AlN, defect pair of aluminum-site zinc and aluminum-site gallium by r²SCAN -> E(0/+) - E$_{VBM}$ -0.12 eV, E(−/0) - E$_{VBM}$ 0.58 eV
UGd$_2$S$_5$ (1 0 0) surface (Pnma, No. 62), top layer half a layer of S, then U by r²SCAN -> magnetization integrated within the sphere around each topmost U atom 1.88 Bohr magnetons, magnetization integrated within the sphere around each topmost Gd atom 6.98 Bohr magnetons
beta-LiAsSe$_2$, native lithium interstitial by r²SCAN with HSE06 band edges -> E$_{CBM}$ - E(0/+) 0.02 eV
RhSr$_2$SbO$_6$ (1 0 -1) surface (P2$_1$/c, No. 14), top layer 2 O, then O, from the bulk band edges by HSE06 -> IP 5.92 eV
Ba$_2$Ge (Pnma, No. 62), barium vacancy, site 4c at 0.02 0.25 0.17 by HSE06 -> E(−/0) - E$_{VBM}$ 0.00 eV, E$_{CBM}$ - E(−/0) 0.31 eV, E(2−/−) - E$_{VBM}$ 0.02 eV, E$_{CBM}$ - E(2−/−) 0.29 eV
U$_2$O$_2$Te (1 0 1) surface (I4/mmm, No. 139), top layer U, then O by r²SCAN -> magnetization integrated within the sphere around each topmost U atom 2.14 Bohr magnetons
1T-SnS$_2$, sulfur-site oxygen by r²SCAN+rVV10 with HSE06 band edges -> number of unpaired electrons (q = +1) 1, number of unpaired electrons (q = 0) 0.00
Y2(CN2)3 (R-3c), Hf on Y's site, in equilibrium with the phases into which the crystal would decompose by r²SCAN with HSE06 band edges -> formation energy (charge +1, Fermi level at VBM) -1.39 eV, formation energy (charge 0, Fermi level at VBM) 2.94 eV, formation energy (charge -1, Fermi level at VBM) 6.85 eV, formation energy (charge -2, Fermi level at VBM) 12.22 eV, formation energy (charge -3, Fermi level at VBM) 16.98 eV
PdPTe (Pbcn, No. 60) by r²SCAN+rVV10 -> theoretical E$_g$ (1L) 0.96 eV, theoretical minimum vertical band gap of the free-standing layer 1.20 eV, theoretical monolayer band gap with spin-orbit coupling 0.93 eV
Sb3Se4 (C2/m), (001) surface, ending in Se over Sb by r²SCAN+rVV10 -> cleavage energy 18.8 meV Å⁻², directionally averaged tensile surface stress 0.2 N/m
PuB$_6$ (1 1 1) surface (Pm-3m, No. 221), top layer 3 B, then Pu by r²SCAN -> surface energy per unit area 1.69 J m-2
CaSiP$_2$ (1 0 1) surface (I-42d, No. 122), top layer half a layer of P, then Ca, from the bulk band edges by r²SCAN -> IP 4.22 eV
Ti$_5$Pb$_5$O$_{14}$ (P1, No. 1), titanium vacancy, site 1a at 0.62 0.96 0.8, in the growth that favours it most by r²SCAN with HSE06 band edges (remark: further charges may be stable; Its formation energy is below zero at every Fermi level, so either the crystal takes up this defect in bulk, or a competing phase that would limit it isn't listed) -> formation energy (charge +2, Fermi level at VBM) -3.78 eV, formation energy (charge 0, Fermi level at VBM) -2.72 eV, formation energy (charge -2, Fermi level at VBM) -1.21 eV
GaAuBa (2 0 1) surface (P2$_1$3, No. 198), top layer Au, then Au and BaGa by r²SCAN -> surface energy per unit area 0.72 J m-2
ordered Mg$_{0.4}$Cd$_{0.2}$Zn$_{0.4}$Te (0 0 1) surface (I-4m2, No. 119), top layer half a layer of Zn, then Te and Cd, from the bulk band edges by r²SCAN+rVV10 -> IP 5.48 eV
AgInS$_2$O$_8$ (C2/m, No. 12), native indium interstitial by HSE06 -> E(+/3+) - E$_{VBM}$ 1.17 eV, E$_{CBM}$ - E(+/3+) 3.14 eV